the study of adsorption in HSE06 (starting from r2SCAN's structures) predicts that the (20-1) facet of Cu7Li5 (C2/m, No. 12) has an energy of sulfur adsorption with the Heyd–Scuseria–Ernzerhof (HSE06) functional of -2.53 eV. the study of adsorption in HSE06 (starting from r2SCAN's structures) gives the (100) surface of Nb3Sb (Pm-3n) an energy of sulfur adsorption with the Heyd–Scuseria–Ernzerhof (HSE06) functional of -3.09 eV. the study of adsorption in HSE06 (starting from r2SCAN's structures) predicts that the (0001) facet of Cu2GdNaP2 (P-3m1, No. 164) (slab: large) has an energy of sulfur adsorption with the Heyd–Scuseria–Ernzerhof (HSE06) functional of -0.44 eV. the study of adsorption in HSE06 (starting from r2SCAN's structures) predicts that the (0001) surface of Ca2Ag12Al5 (R-3m) has an energy of sulfur adsorption with the Heyd–Scuseria–Ernzerhof (HSE06) functional of -1.912 eV. the study of adsorption in HSE06 (starting from r2SCAN's structures) predicts that the (010) surface of ZnAlAsSe (Pmn21) has an energy of sulfur adsorption with the Heyd–Scuseria–Ernzerhof (HSE06) functional of 0.99 eV. the study of adsorption in HSE06 (starting from r2SCAN+rVV10's structures) predicts that the (230) facet of Zn3MgTe4 (Pmn21, No. 31) has an energy of sulfur adsorption with the Heyd–Scuseria–Ernzerhof (HSE06) functional of 0.54 eV. the study of adsorption in HSE06 (starting from r2SCAN's structures) gives the (100) facet of K5GeAs3 (Pnma, No. 62) an energy of sulfur adsorption with the Heyd–Scuseria–Ernzerhof (HSE06) functional of -1.24 eV. the study of adsorption in HSE06 (starting from r2SCAN's structures) predicts that the (100) facet of Cu2SiS3 (Cmc21, No. 36) has an energy of sulfur adsorption with the Heyd–Scuseria–Ernzerhof (HSE06) functional of 1.52 eV.